Computed values

Task: estimate the r²SCAN result for PdBiAs2 (space group C2/m) (remark: metallic, and in good metals electrons carry most of the heat).
Answer: K/μ 2.17, longitudinal wave speed cL 3.79 km s⁻¹, sound velocity vT (shear mode) 2.02 km s⁻¹, average speed of sound 2.26 km s⁻¹, TD 239 K and minimum phonon thermal conductivity 0.55 W m⁻¹ K⁻¹

Task: estimate the r²SCAN result for TaTi5N6 (space group C2/m).
Answer: shear modulus of elasticity 192 GPa, elastic modulus (E) 475 GPa, Poisson's ratio 0.24, ρ 7.20 g/cc, bulk modulus of elasticity 303 GPa and universal anisotropy index A^U 0.23